Simulation summary

Q: What does RPBE on rescaled r²SCAN geometries give for the V_Si–P complex in tantalum disilicide (TaSi$_2$) in P6$_2$22 (remark: not checked against measurements)?
A: The log₁₀ c$_v$ for 50% P trapping at 100 °C (c$_v$ in vacancies per host atom) is -78.1, the log₁₀ c$_v$ for 50% P trapping at 400 °C (c$_v$ in vacancies per host atom) is -43.7 and the log₁₀ c$_v$ for 50% P trapping at 800 °C (c$_v$ in vacancies per host atom) is -27.7.

Task: estimate the transition-state theory on RPBE//r²SCAN+rVV10 result for the reaction GeH3SiH3(g) + H* → GeH3* + SiH4(g) (exchange with a surface group; the molecule's Ge atom gives one of its own H atoms to the leaving group, and takes the surface's) at a surface Ge atom on H-terminated Ge(111) (surface supercell of 1.25 nm²) (remark: not checked against measurements).
Answer: log10 of the rate in s⁻¹ per unoccupied site for gas-phase reactant at 1 Torr crossing the barrier at 300 °C -11.2, log10 of the rate in s⁻¹ per unoccupied site for gas-phase reactant at 1 Torr crossing the barrier at 400 °C -9.0 and log10 of the rate in s⁻¹ per unoccupied site for gas-phase reactant at 1 Torr crossing the barrier at 500 °C -7.4

Q: What does HSE06 ΔSCF on r²SCAN+rVV10 geometries give for an O atom (bonded to C, and to Ti of the surface) of intact adsorbed butanal on hydroxylated (001) surface of anatase TiO$_2$ with 4.7 terminal OH groups per nm² (adsorbed at an areal density of 0.78/nm²) (remark: not checked against measurements; the real surface's full reconstruction is left out; at best metastable, as a reacted form is lower; a bond of the surface opens)?
A: The core-level O 1s binding-energy shift (relative to O bonded to C in gaseous butanal) is -1.17 eV.

Task: estimate the r²SCAN result for an O atom (bonded to 1 In, 1 Ga and 1 Zn; to 2 In, 1 Ga and 1 Zn without the defect; 3.11 Å from the defect) at two interstitial H from a split H2 (charge 0; as one H on metal and a hydroxyl; the metals nearest to either H are In at 1.7 Å, Zn at 2.4 Å, Zn at 2.4 Å, In at 2.8 Å and Zn at 3.4 Å) in low-density a-InGaZnO$_4$ (ρ = 4.75 g/cm³) (remark: not checked against measurements; a learned potential made the glass; the structure isn't a minimum in HSE06; with the core hole its sign may differ).
Answer: O 1s XPS binding energy shift (initial-state approximation) referenced to the mean of all O sites in the defect-free film 0.87 eV and initial-state contribution to the O 1s binding energy shift, referenced to the same atom with no defect present 0.32 eV

Task: estimate the PBEsol on r²SCAN+rVV10 geometries result for a (111) superlattice composed of the perovskites BaTiO$_3$ and BaSnO$_3$ (1 and 1 cation planes in turn, stress-free, space group Fm-3m, pseudocubic axes a ≤ b ≤ c) (remark: not checked against measurements).
Answer: avg. Ti Born effective charge (BEC, aa component) 6.02 e, mean titanium dynamical effective charge along the b axis 6.02 e, ⟨Z*$_{cc}$⟩ of Ti 6.02 e, avg. O Born effective charge (BEC, aa component) -2.81 e, mean oxygen dynamical effective charge along the b axis -2.81 e and ⟨Z*$_{cc}$⟩ of O -2.81 e

Task: estimate the HSE result for interstitial vanadium diffusion in rutile germanium dioxide in P4$_2$/mnm (path: the lowest for long-range travel along one line, charge +3) (remark: not checked against measurements).
Answer: migration barrier 0.81 eV and ΔV$_m$ (> 0 if the migration barrier rises under compression) 1.4 Å3

Task: estimate the rev-vdW-DF2 result for SiH$_3$Br adsorbed on the (131) surface of C54-phase TiSi$_2$ with mixed Si/Ti termination (lattice parameters a < b < c) (remark: this method missed its lab check on binding energies; some starts fell apart, so it may be short-lived).
Answer: adsorption free energy in the harmonic approximation at 200 °C and 10 Pa -0.46 eV, adsorption free energy in the harmonic approximation at 300 °C and 10 Pa -0.22 eV and adsorption free energy in the harmonic approximation at 400 °C and 10 Pa 0.03 eV

Task: estimate the r²SCAN result for Ir replacing Au in purple plague (AuAl$_2$) in Fm$\bar{3}$m (rich limits from the elemental reference phases or the onset of spontaneous vacancy formation, neglecting secondary compound phases) (remark: not checked against measurements).
Answer: solution energy of Ir under Au-rich conditions, relative to bulk Ir -1.11 eV and solution energy of Ir under Al-rich conditions, relative to bulk Ir -2.56 eV

Q: What does GGA-PBEsol give for diffusion of the pair of substitutional Ti and a vacancy on Cu sites in bulk θ-CuAl2 (remark: not checked against measurements; the defect's lowest form includes an antisite, and might come apart; a path might leave an antisite behind)?
A: The migration energy is 0.84 eV.

Q: What does r²SCAN+rVV10 give for wurtzite GaN with Li on 2.08% of the cation sites and Ti on 4.17% of the cation sites (stress-free, one quasi-random Ga45Ti2LiN48 cell, lowest unconstrained path found for polarization reversal in 48 formula units)?
A: The transition-state cell volume normalized per cation site is 23.23 Å3, the axial ratio c/a of the saddle-point configuration is 1.640 and the theoretical E$_g$ (at the transition state) is 2.03 eV.

Task: estimate the harmonic transition-state theory on rev-vdW-DF2 result for the reaction AlCl3* → AlCl2* + Cl* on Al-terminated Al3Ta(110) precovered with 8.6 Cl per nm² (1.4 nm² cell) (remark: this method missed its lab check on clean surfaces' barriers; the surface itself rearranges; the layer rearranges into a higher form than its reference, and a lower one may exist; an adsorbed state may be short-lived; the layer has a lower arrangement that the search missed; the barrier may be far too high, as the path may not begin at the reactant's lowest pose; may include a further rebuilding of the surface; no saddle, and the path may rise further; may be too fast, as any rise to the separated fragments isn't counted).
Answer: log10 of the rate constant of the forward reaction in s⁻¹ at 200 °C -0.5, log10 of the rate constant of the forward reaction in s⁻¹ at 300 °C 1.5 and log10 of the rate constant of the forward reaction in s⁻¹ at 400 °C 2.9

Task: estimate the LAK with a full core hole on r²SCAN geometries result for an O atom (of a hydroxyl; neighbours Ga at 1.88 Å (which has 4 O), Ga at 1.96 Å (4 O); H at 0.991 Å; 0.99 Å from the defect) at interstitial H (charge +1; as a hydroxyl; nearest metals Ga at 2.4 Å, Ga at 2.4 Å, In at 2.9 Å, In at 3.1 Å and Ga at 3.1 Å) in amorphous In-Ga-Zn oxide (In:Ga:Zn = 2:2:1) (1 eV broadening, energy scale calibrated to ZnO's measured peak) (remark: such values missed their lab check; a learned potential made the glass).
Answer: photon energy at which the O K-edge absorption cross section first reaches 0.25 Mb 534.25 eV, centre of gravity of the oxygen K-edge X-ray absorption spectrum over 528–548 eV 539.74 eV, E$_{peak}$ (O K-edge XAS, peak 1 of 2) 537.7 eV and energy of the 2nd of 2 maxima in the oxygen K-edge X-ray absorption spectrum 539.8 eV